1. TiSi2 in Fddd, free-standing 1.07 nm thick (001) film, with a the shortest axis and c the longest, 5 atomic layers, with 5.1 N atoms/nm² adsorbed in an ordered layer on the top face, 300 K, current along [1-10]: PBEsol on rescaled r2SCAN geometries (remark: not checked against measurements) ballistic electrical conductance per unit transverse length 4.53 G₀/nm, G_ballistic/A 0.331 ×10¹⁵ S/m², ballistic conductance per unit area relative to bulk 0.529, conductivity relative to bulk at the same constant relaxation time 0.292
2. Ru in #194, unsupported (0001) film with a thickness of 2.99 nm, made, 14-atomic-layer slab, ordered N adsorption on the top side at a coverage of 7.9 × 10¹⁴ atoms/cm², conduction along [1-100] at 300 K: PBEsol on rescaled r2SCAN geometries (remark: not checked against measurements) ballistic-limit G/W (chemical potential shift Δμ = -0.2 eV) 49.8 G₀/nm, ballistic-limit G/W (chemical potential shift Δμ = -0.1 eV) 51.0 G₀/nm, ballistic-limit G/W (chemical potential shift Δμ = +0.1 eV) 51.7 G₀/nm, ballistic-limit G/W (chemical potential shift Δμ = +0.2 eV) 52.8 G₀/nm
3. Ir in #225, unsupported (110) film with a thickness of 2.32 nm, made, 17-layer slab at 300 K, current in the [1-10] direction: PBEsol + non-self-consistent spin-orbit coupling on rescaled r2SCAN geometries (remark: not checked against measurements) ballistic-limit G/W (chemical potential shift Δμ = -0.2 eV) 39.1 G₀/nm, ballistic-limit G/W (chemical potential shift Δμ = -0.1 eV) 39.8 G₀/nm, ballistic-limit G/W (chemical potential shift Δμ = +0.1 eV) 41.9 G₀/nm, ballistic-limit G/W (chemical potential shift Δμ = +0.2 eV) 42.1 G₀/nm
4. IrAl in #221, unsupported (110) film with a thickness of 0.64 nm, made, 3-atomic-layer slab, ordered F adsorption on the top side at a coverage of 7.9 × 10¹⁴ atoms/cm², conduction along [1-10] at 300 K: PBEsol on rescaled r2SCAN geometries (remark: not checked against measurements) ballistic-limit G/W (chemical potential shift Δμ = -0.2 eV) 4.82 G₀/nm, ballistic-limit G/W (chemical potential shift Δμ = -0.1 eV) 4.40 G₀/nm, ballistic-limit G/W (chemical potential shift Δμ = +0.1 eV) 3.04 G₀/nm, ballistic-limit G/W (chemical potential shift Δμ = +0.2 eV) 2.81 G₀/nm
5. NiAl in #221, unsupported (111) film with a thickness of 0.74 nm, made, 9 atomic planes, Al termination on each side, ordered O adsorption on the top surface at 7.1 atoms nm⁻², [10-1] transport at 300 K: RPBE on rescaled r2SCAN geometries (remark: not checked against measurements) ballistic electrical conductance per unit transverse length 4.57 G₀/nm, G_ballistic/A 0.468 ×10¹⁵ S/m², ballistic conductance per unit area relative to bulk 0.469, conductivity relative to bulk at the same constant relaxation time 0.355, ballistic conductance ratio G/G_clean (same crystallographic direction) 0.460
6. CoSi2 in Fm-3m, free-standing 0.38 nm thick (110) film, 2 atomic layers, 300 K, current along [1-10]: r2SCAN (remark: not checked against measurements) ballistic-limit G/W (chemical potential shift Δμ = -0.2 eV) 4.91 G₀/nm, ballistic-limit G/W (chemical potential shift Δμ = -0.1 eV) 4.45 G₀/nm, ballistic-limit G/W (chemical potential shift Δμ = +0.1 eV) 3.67 G₀/nm, ballistic-limit G/W (chemical potential shift Δμ = +0.2 eV) 3.28 G₀/nm
7. CuAl2 in I4/mcm, free-standing 0.99 nm thick (110) film, 9 atomic layers, both faces Al-terminated and cut 1.35 Å above the next Al layer, with 4.9 F atoms/nm² adsorbed in an ordered layer on the top face, 300 K, current along [1-1-1]: r2SCAN (remark: not checked against measurements) ballistic-limit G/W (chemical potential shift Δμ = -0.2 eV) 7.78 G₀/nm, ballistic-limit G/W (chemical potential shift Δμ = -0.1 eV) 7.71 G₀/nm, ballistic-limit G/W (chemical potential shift Δμ = +0.1 eV) 6.72 G₀/nm, ballistic-limit G/W (chemical potential shift Δμ = +0.2 eV) 6.32 G₀/nm
8. Cu in #225, unsupported (111) film with a thickness of 0.62 nm, made, 3-atomic-layer slab, ordered N adsorption on the top side at a coverage of 9 × 10¹⁴ atoms/cm², conduction along [1-21] at 300 K: RPBE on rescaled r2SCAN geometries (remark: not checked against measurements) ballistic electrical conductance per unit transverse length 6.24 G₀/nm, G_ballistic/A 0.760 ×10¹⁵ S/m², ballistic conductance per unit area relative to bulk 0.708, conductivity relative to bulk at the same constant relaxation time 0.350, ballistic conductance ratio G/G_clean (same crystallographic direction) 0.680
9. PtSi in #62, unsupported (001) film with a thickness of 0.6 nm, made, [010] transport at 300 K, 8 atomic layers, two Si-terminated surfaces with an as-cut outer Si–Pt interlayer distance of 0.66 Å: r2SCAN (remark: not checked against measurements) ballistic-limit G/W (chemical potential shift Δμ = -0.2 eV) 7.49 G₀/nm, ballistic-limit G/W (chemical potential shift Δμ = -0.1 eV) 6.98 G₀/nm, ballistic-limit G/W (chemical potential shift Δμ = +0.1 eV) 6.70 G₀/nm, ballistic-limit G/W (chemical potential shift Δμ = +0.2 eV) 6.41 G₀/nm
10. RuAl in #221, unsupported (110) film with a thickness of 2.32 nm, made, 11-layer slab at 300 K, current in the [1-10] direction: RPBE on rescaled r2SCAN geometries (remark: not checked against measurements; functionals differ widely on its moments) ballistic-limit G/W (chemical potential shift Δμ = -0.2 eV) 30.0 G₀/nm, ballistic-limit G/W (chemical potential shift Δμ = -0.1 eV) 28.8 G₀/nm, ballistic-limit G/W (chemical potential shift Δμ = +0.1 eV) 25.0 G₀/nm, ballistic-limit G/W (chemical potential shift Δμ = +0.2 eV) 21.3 G₀/nm
11. W in #229, unsupported (100) film with a thickness of 1.75 nm, made, 11-layer slab at 300 K, current in the [001] direction: PBEsol + non-self-consistent spin-orbit coupling on rescaled r2SCAN geometries (remark: not checked against measurements) ballistic-limit G/W (chemical potential shift Δμ = -0.2 eV) 14.2 G₀/nm, ballistic-limit G/W (chemical potential shift Δμ = -0.1 eV) 13.2 G₀/nm, ballistic-limit G/W (chemical potential shift Δμ = +0.1 eV) 13.0 G₀/nm, ballistic-limit G/W (chemical potential shift Δμ = +0.2 eV) 14.4 G₀/nm
12. WC in #187, unsupported (11-20) film with a thickness of 1.75 nm, made, 12-layer slab at 300 K, current in the [1-100] direction: RPBE on rescaled r2SCAN geometries (remark: not checked against measurements; functionals differ widely on its moments; another spin state competes) ballistic-limit G/W (chemical potential shift Δμ = -0.2 eV) 6.32 G₀/nm, ballistic-limit G/W (chemical potential shift Δμ = -0.1 eV) 6.06 G₀/nm, ballistic-limit G/W (chemical potential shift Δμ = +0.1 eV) 7.01 G₀/nm, ballistic-limit G/W (chemical potential shift Δμ = +0.2 eV) 6.64 G₀/nm
13. VSi2 in P6222, free-standing 0.21 nm thick (0001) film, 1 atomic layer, 300 K, current along [10-10]: RPBE on rescaled r2SCAN geometries (remark: not checked against measurements) ballistic electrical conductance per unit transverse length 3.39 G₀/nm, G_ballistic/A 1.23 ×10¹⁵ S/m², ballistic conductance per unit area relative to bulk 3.01, conductivity relative to bulk at the same constant relaxation time 9.75, majority-spin fraction of the ballistic conductance 44 %
14. MoSi2 in #139, unsupported (110) film with a thickness of 0.91 nm, made, 4-layer slab at 300 K, current in the [1-10] direction: r2SCAN (remark: not checked against measurements) ballistic-limit G/W (chemical potential shift Δμ = -0.2 eV) 5.54 G₀/nm, ballistic-limit G/W (chemical potential shift Δμ = -0.1 eV) 5.05 G₀/nm, ballistic-limit G/W (chemical potential shift Δμ = +0.1 eV) 5.37 G₀/nm, ballistic-limit G/W (chemical potential shift Δμ = +0.2 eV) 5.59 G₀/nm
15. MoP in P-6m2, free-standing 1.11 nm thick (0001) film, 7 atomic layers, both faces Mo-terminated, with 5.5 N atoms/nm² adsorbed in an ordered layer on the top face, 300 K, current along [1-100]: RPBE on rescaled r2SCAN geometries (remark: not checked against measurements) ballistic electrical conductance per unit transverse length 7.19 G₀/nm, G_ballistic/A 0.498 ×10¹⁵ S/m², ballistic conductance per unit area relative to bulk 0.834, conductivity relative to bulk at the same constant relaxation time 0.364, ballistic conductance ratio G/G_clean (same crystallographic direction) 0.762
16. WSi2 in #139, unsupported (110) film with a thickness of 0.23 nm, made, 1 monolayer, 300 K, transport along [1-10]: RPBE on rescaled r2SCAN geometries (remark: not checked against measurements) ballistic electrical conductance per unit transverse length 4.93 G₀/nm, G_ballistic/A 1.66 ×10¹⁵ S/m², ballistic conductance per unit area relative to bulk 12.5, conductivity relative to bulk at the same constant relaxation time 16.2, majority-spin fraction of the ballistic conductance 40 %
17. NbP in #109, unsupported (100) film with a thickness of 1.17 nm, made, 7-layer slab at 300 K, current in the [001] direction: PBEsol on rescaled r2SCAN geometries (remark: not checked against measurements; functionals differ widely on its moments; very sensitive to the Fermi level) ballistic-limit G/W (chemical potential shift Δμ = -0.2 eV) 2.78 G₀/nm, ballistic-limit G/W (chemical potential shift Δμ = -0.1 eV) 2.36 G₀/nm, ballistic-limit G/W (chemical potential shift Δμ = +0.1 eV) 2.00 G₀/nm, ballistic-limit G/W (chemical potential shift Δμ = +0.2 eV) 2.69 G₀/nm
18. CoAl in Pm-3m, free-standing 1.84 nm thick (100) film, 13 atomic layers, both faces Al-terminated, 300 K, current along [011]: PBEsol (remark: not checked against measurements) ballistic electrical conductance per unit transverse length 12.8 G₀/nm, G_ballistic/A 0.542 ×10¹⁵ S/m², ballistic conductance per unit area relative to bulk 1.24, conductivity relative to bulk at the same constant relaxation time 1.12, majority-spin fraction of the ballistic conductance 67 %
19. CoSi in #198, unsupported (100) film with a thickness of 1.1 nm, made, ordered adsorption of 5.2 O atoms per nm² on the upper surface of a film 20 atomic layers thick, both surfaces ending in Co/Si and cut 0.87 Å above the next Co/Si layer, current flow at 300 K along the in-plane <100> direction that conducts less: PBEsol on rescaled r2SCAN geometries (remark: not checked against measurements) ballistic-limit G/W (chemical potential shift Δμ = -0.2 eV) 3.66 G₀/nm, ballistic-limit G/W (chemical potential shift Δμ = -0.1 eV) 2.48 G₀/nm, ballistic-limit G/W (chemical potential shift Δμ = +0.1 eV) 3.76 G₀/nm, ballistic-limit G/W (chemical potential shift Δμ = +0.2 eV) 2.79 G₀/nm
20. Al3Sc in #221, unsupported (111) film with a thickness of 0.71 nm, made, 3-atomic-layer slab, ordered N adsorption on the top side at a coverage of 3.5 × 10¹⁴ atoms/cm², conduction along [1-21] at 300 K: r2SCAN (remark: not checked against measurements) ballistic electrical conductance per unit transverse length 4.43 G₀/nm, G_ballistic/A 0.485 ×10¹⁵ S/m², ballistic conductance per unit area relative to bulk 0.862, conductivity relative to bulk at the same constant relaxation time 0.358
21. NiSi2 in Fm-3m, free-standing 1.24 nm thick (111) film, 12 atomic layers, both faces Si-terminated and cut 0.78 Å above the next Ni layer, 300 K, current along [1-21]: RPBE on rescaled r2SCAN geometries (remark: not checked against measurements) ballistic electrical conductance per unit transverse length 9.01 G₀/nm, G_ballistic/A 0.552 ×10¹⁵ S/m², ballistic conductance per unit area relative to bulk 0.890, conductivity relative to bulk at the same constant relaxation time 0.786
22. TaP in #109, unsupported (001) film with a thickness of 1.71 nm, made, non-symmetric slab, 12 layers of atoms with tantalum topmost, at 300 K, current parallel to the less resistive <100> axis in the film plane: r2SCAN (remark: not checked against measurements; magnetic here, unlike the bulk, perhaps spuriously; functionals differ widely on its moments) ballistic-limit G/W (chemical potential shift Δμ = -0.2 eV) 9.55 G₀/nm, ballistic-limit G/W (chemical potential shift Δμ = -0.1 eV) 8.17 G₀/nm, ballistic-limit G/W (chemical potential shift Δμ = +0.1 eV) 5.92 G₀/nm, ballistic-limit G/W (chemical potential shift Δμ = +0.2 eV) 5.26 G₀/nm
23. RhAl in #221, unsupported (100) film with a thickness of 0.74 nm, made, 5 atomic layers thick, Al-terminated top and bottom, current in the [011] direction at 300 K: PBEsol + non-self-consistent spin-orbit coupling on rescaled r2SCAN geometries (remark: not checked against measurements; functionals differ widely on its moments; run without spin, though it may be magnetic) ballistic-limit G/W (chemical potential shift Δμ = -0.2 eV) 4.58 G₀/nm, ballistic-limit G/W (chemical potential shift Δμ = -0.1 eV) 5.93 G₀/nm, ballistic-limit G/W (chemical potential shift Δμ = +0.1 eV) 8.53 G₀/nm, ballistic-limit G/W (chemical potential shift Δμ = +0.2 eV) 10.3 G₀/nm
24. Co in #194, unsupported (0001) film with a thickness of 1.78 nm, made, 9-layer slab at 300 K, current in the [1-100] direction: RPBE on rescaled PBEsol geometries (remark: not checked against measurements) ballistic-limit G/W (chemical potential shift Δμ = -0.2 eV) 24.2 G₀/nm, ballistic-limit G/W (chemical potential shift Δμ = -0.1 eV) 25.2 G₀/nm, ballistic-limit G/W (chemical potential shift Δμ = +0.1 eV) 25.8 G₀/nm, ballistic-limit G/W (chemical potential shift Δμ = +0.2 eV) 26.9 G₀/nm